DFT results

Formula	Space group	Method	Electron density of states mass [m_e]	Effective density of conduction states at 300 K [per cm³]	Distance to the next conduction band [eV]	Hole mass [m_e]	Hole density of states mass [m_e]	Effective density of valence states at 300 K [per cm³]
C8H12I2	C2/c	r2SCAN+rVV10	3.0	1.3e+20	0.00	2.8	2.8	1.2e+20